monoclinic ZrO<sub>2</sub> (P2<sub>1</sub>/c), nitrogen on the oxygen site, charge +2, spin 1/2, on the O site with 3 Zr at a mean 2.09 Å, about C1 symmetry, nucleus: Zr with 6 O at 2.06 to 2.27 Å and 1 N at 2.26 Å, 2.26 Å from the atom with the most spin / PBEsol on HSE06 geometries (remark: the isotropic part lacks core polarization) / axial ⁹¹Zr hyperfine coupling b (A∥ = a + 2b) 0.54 MHz